bare (100) face of TiN, Ti atom (in Cl3Ti; bonded to 3 Cl, and to N and Ti of the surface) of the adsorbed product of the step TiCl4 → TiCl3* + Cl*, adsorbed at an areal density of 0.86/nm² / RPBE ΔSCF on r2SCAN+rVV10 geometries (remark: its lab check passed, but had no case like this; not fully relaxed in its magnetic state; its calibration, in a metal, may not carry over; the product may have lower forms; less sure for a transition metal in a compound) / BE(Ti 2p3/2) relative to the Fermi edge with single-line experimental calibration 454.14 eV
OH-terminated anatase TiO₂(001) (4.7 terminal OH nm⁻²), surface Ti atom (bonded to 6 O; 1.4 Å below the adsorbate-free surface's top heavy atom) beside the adsorbed product of the step O-Ti(OEt)3* + H2O → O-Ti(OH)(OEt)2* + EtOH (earlier: Ti(OEt)4 monomer binds at O-H and loses OEt as EtOH), adsorbed at an areal density of 0.78/nm² / r2SCAN ΔSCF on r2SCAN+rVV10 geometries (remark: its lab check passed, but had no case like this; the real surface's full reconstruction is left out; its calibration, in a metal, may not carry over; the product may have lower forms; less sure for a transition metal in a compound) / Ti 2p3/2 BE (vs. E_vac of the adsorbate-free surface, one-point calibration to experiment) 463.10 eV